Calculated properties

At the GAM level, trigonal AlSSbSi (space group P3m1) shows a calculated band-gap energy of 1.14 eV. According to DD-RSH-CAM, hexagonal CaOTeZn (space group P6_3mc) (in the SrZnOTe lattice) has a calculated band-gap energy of 2.77 eV. According to HISS+SOC, monoclinic Ag2In2SeTe3 (space group C2) has a calculated band-gap energy of 1.15 eV. According to DFT-HSE06, monoclinic Cl8MgZn3 (space group C2) has a calculated band-gap energy of 5.97 eV. In the lab, GaAs (phase not stated) shows a band gap of 1.4 eV (cesiated surface). According to r2SCANh, SC16 gallium arsenide (space group Pa-3) has a calculated band-gap energy of 0.16 eV. According to DFT-HSE06, triclinic B2GaO4S2Sr (space group P-1) has a calculated band-gap energy of 0.00 eV. According to DFT-HSE06, rhombohedral As6Bi2Sn3 (space group R3m) has a calculated band-gap energy of 0.00 eV. According to DFT-HSE06, TaTiW (space group Imma) (on the lattice of ZrTiW) has a calculated band-gap energy of 0.00 eV.